Computed values

Crystal	System	Method	Remark	Result
SiH2 on H-terminated Si0.5Ge0.5(100)-(2×1), with one H per dimer atom	coverage 0.82 per nm², reacted: its Si on 1 Ge and 1 Si, inserted into a surface bond, and in the surface 1 Ge-Si bond opened	r²SCAN+rVV10	one random arrangement of the alloy	nonlocal dispersion contribution to the adsorption energy -0.16 eV
the reaction 4 TiAl(s) + AlCl3(g) → 5/2 TiAl2(s) + 3/2 TiCl2(s)	-	optB88-vdW//rev-vdW-DF2	this method missed its lab check, putting depositions too far uphill	ΔE_el for the reaction -2.23 eV; Gibbs free energy change at 200 °C for gaseous reactants and products each at 1 bar -1.05 eV; Gibbs free energy change at 300 °C for gaseous reactants and products each at 1 bar -0.82 eV; Gibbs free energy change at 400 °C for gaseous reactants and products each at 1 bar -0.59 eV
reaction [Ba(H2O)9]²⁺ + NH3 ⇌ [Ba(NH3)(H2O)8]²⁺ + H2O in aqueous solution	-	ωB97M-V/C-PCM//B3LYP-D4 with no outer waters	the same calculation in ωB97M-V/SMD missed its lab check	log stability constant (log₁₀ K) at 25 °C -1.4
Me-amd* + SiCl3* formation from SiCl3N(C(CH3)(NCH3))(CH3)* on (100)-oriented, Co/Si-terminated CoSi	Me-amd: N,N'-dimethylacetamidinate	r²SCAN+rVV10//rev-vdW-DF2	not checked against measurements; a lower, chelated state may have been missed; the slab's lower magnetic state isn't used	energy of reaction with all species adsorbed separately -1.63 eV
gas-phase reaction B(iBu)Cl2 → BHCl2 + Me2C=CH2	-	r²SCAN-D4//PBE0-D3(BJ)	the same calculation in ωB97M-V missed its lab check	one-step enthalpy of the transition state relative to the reactants at 298 K 127.7 kJ/mol
bare Ru(0001)	tetrakis(dimethylamido)hafnium adsorbed on a full inhibitor layer of acetic acid (bound by AcOH → C2H3O2* + ½ H2; 7.6 per nm²), 1.57 nm² cell	optB88-vdW//r²SCAN+rVV10	not checked against measurements	molecular adsorption energy (negative if bound) -0.78 eV
ligand-exchange pathway from MoO2Br2 + Si2H6 to MoH(O)2Br + SiH3SiH2Br in the gas phase	-	transition-state theory with Eckart tunneling on PW6B95-D3(BJ)//ωB97X-D3(BJ)	not checked against measurements	log10 of the high-pressure-limit rate constant (cm³ molecule⁻¹ s⁻¹) at 100 °C -29.3; log10 of the high-pressure-limit rate constant (cm³ molecule⁻¹ s⁻¹) at 200 °C -26.1; log10 of the high-pressure-limit rate constant (cm³ molecule⁻¹ s⁻¹) at 300 °C -24.1; log10 of the high-pressure-limit rate constant (cm³ molecule⁻¹ s⁻¹) at 400 °C -22.6
non-crystalline Al2O3 with 7.2 surface OH groups per square nanometer	reaction O-H* + Ru(tmm)(CO)3 → O-Ru(CO)3(tmm·H)* (Ru(tmm)(CO)3 = tricarbonyl(trimethylenemethane)ruthenium) at a full inhibitor layer of ethanol (bound by EtOH + OH* → C2H5O* + H2O; 5.4 per nm²), 1.11 nm² surface unit cell, gas-phase pressure of 10 Pa	transition-state theory on ωB97M-V//r²SCAN+rVV10	not checked against measurements; from a constrained structure, not a true saddle; one patch of a glass that a learned potential made; the slab has a lower form; with estimated vibrations	log10 of the first-order rate constant for reaction of the adsorbed species, in s⁻¹, at 250 °C -32.7
free pair of neutral scandium and arsenic atoms	energies in the center-of-mass system, classical scattering by the repulsive branch of the lowest state identified	scalar-relativistic ωB97M-V	not checked against measurements	transport cross section at 100 eV 3.88 Å²; transport cross section at 300 eV 2.31 Å²; transport cross section at 1000 eV 1.14 Å²; transport cross section at 3000 eV 0.568 Å²
aqueous Si(OH)F2-F + OH⁻ reaction (Si-F bond broken)	3 additional explicit water molecules, 1 M etchant, associative mechanism	LC-ωPBE-D3(BJ)/SMD//B3LYP-D4	this method missed its lab check	ΔG‡ at 25 °C (maximum rise in G from the reactants or any prior minimum) 46.3 kJ/mol; log10 of the pseudo-first-order Eyring rate constant per bond in s⁻¹ at 25 °C and 1 mol/L etchant 4.7
gas-phase ion-pair formation e⁻ + InMe(OSiH3) → In(OSiH3)⁺ + CH3⁻ + e⁻	-	B2GP-PLYP-D3(BJ)//ωB97X-D3(BJ)	not checked against measurements	thermochemical threshold at 0 K 9.81 eV
non-crystalline SiO2 with 4.1 surface OH groups per square nanometer	reaction O-[C2H6ClSi]* + MoCl5 → O-MoCl4* + [C2H6ClSi]Cl at a full inhibitor layer of dichlorodimethylsilane (bound by SiMe2Cl2 + H* → SiC2H6Cl* + HCl; 2.8 per nm²), less one molecule per cell,, 1.45 nm² surface unit cell, gas-phase pressure of 10 Pa	transition-state theory on r²SCAN+rVV10	not checked against measurements; from a constrained structure, not a true saddle; one patch of a glass that a learned potential made; the slab has a lower form; the true top may be higher; with estimated vibrations	log10 of the frequency factor for reaction of the adsorbed molecule in s⁻¹ at 400 °C 11.6; log10 of the first-order rate constant for reaction of the adsorbed species, in s⁻¹, at 400 °C 2.8
amorphous Si3N4 with 4.3 NH2 and 4.3 NH per nm²	reaction Ru(C6H6)(chd) → Ru(C6H6)* + chd (Ru(C6H6)(chd) = (benzene)(1,3-cyclohexadiene)ruthenium) at a full inhibitor layer of acetylacetone (enol) (bound by Hacac + NH2* → C5H7O2* + NH3; 3.4 per nm²), less one molecule per cell,, 1.16 nm² cell, gas at 10 Pa	transition-state theory on HSE06-D3(BJ)//r²SCAN+rVV10	not checked against measurements; from a constrained structure, not a true saddle; its edge-sharing tetrahedra may be unusually reactive; one patch of a glass that a learned potential made; the slab has a lower form; the true top may be higher; with estimated vibrations	log10 of the first-order rate constant for reaction of the adsorbed species, in s⁻¹, at 250 °C -20.9
aqueous-phase reaction of H2O with Si(OH)3-SiH3 (Si cluster model) that breaks the Si-Si bond	+4 explicit H2O, pure H2O, associative	PBE0-D3(BJ)/SMD//B3LYP-D4	this method missed its lab check	ΔG of the reactant complex vs. separated reactants (25 °C) 8.3 kJ/mol; ΔG_IM relative to the sum of the isolated reactants (adduct intermediate, T = 25 °C) 56.6 kJ/mol; TS2 free energy relative to the sum of the isolated reactants (Si-Si breaking, transfer of 2 H, T = 25 °C) 88.6 kJ/mol; G(product complex) − G(separated reactants) at 25 °C -81.7 kJ/mol
gas-phase dissociation Sn(SMe)4 → Sn(SMe)3 + SMe	-	B2GP-PLYP-D3(BJ)//ωB97X-D3(BJ)	not checked against measurements	dissociation energy at 0 K 2.80 eV
acid dissociation equilibrium [Fe(C2H3N3)(H2O)5]³⁺ ⇌ [Fe(C2H3N3)(OH)(H2O)4]²⁺ + H⁺ in water	ligand, in any protonation state: 1,2,4-triazole	ωB97M-V/SMD//B3LYP-D4 with no outer waters and a literature proton hydration energy	this method missed its lab check; the method's mean absolute error on like measurements is 4.1 log units	−log K_a at 25 °C -8.3; ΔG°_rxn(25 °C) -47.6 kJ/mol